Simulation summary

## the gas-phase reaction ZnI2 + HF → ZnFI + HI
ωB97M-V//PBE0-D3(BJ) results
remark: not checked against measurements
reaction enthalpy at 298 K: 79.8 kJ/mol
Gibbs energy of reaction at 298 K and 1 bar: 76 kJ/mol
Gibbs energy of reaction at 500 K and 1 bar: 73 kJ/mol
Gibbs energy of reaction at 700 K and 1 bar: 69 kJ/mol

## hydrogen interstitial (H_i) in low-density amorphous InGaZnO4, density 4.75 g/cc, avg. over O positions bonded to 3 In
r2SCAN meta-GGA results
remark: a learned potential made the glass; not checked against measurements
energy relative to the average O site (charge +1): -0.16 eV

## amorphous In-Zn mixed oxide with a molar In-to-Zn ratio of 1:5, Zn atom (neighbours O at 1.96, 2.02, 2.07 and 2.29 Å; H at 1.72 Å; nearest metal Zn at 2.75 Å; 1.72 Å from the defect) at an O vacancy holding two H (charge +1; as two H on metals; the missing O was bonded to 4 Zn; nearest metals Zn at 1.8 Å, Zn at 1.9 Å, Zn at 2.3 Å, Zn at 2.4 Å and Zn at 3.1 Å)
HSE06 on r2SCAN geometries results
remark: a learned potential made the glass; the structure isn't a minimum in HSE06; this form is never the stable one in HSE06
net s spin on the atom (in its PAW sphere): -0.013 electrons
net p spin on the atom (in its PAW sphere): -0.005 electrons
net d spin on the atom (in its PAW sphere): 0.072 electrons

## fluorinated β-Ga2O3(010), with 2.9 terminal F and 8.7 bridging F per nm², etch step HF(g) → F (on 1 Ga) + H (on 1 O) (HF splitting its H-F bond, starting over Ga and O), 1.37 nm² cell
r2SCAN+rVV10 results
remark: the surface is metastable, as it has a lower form
calculated gap of the thin slab with its surface states (before the step): 3.27 eV
calculated gap of the thin slab with its surface states (at the transition state): 3.26 eV
calculated gap of the thin slab with its surface states (with the products adsorbed): 3.23 eV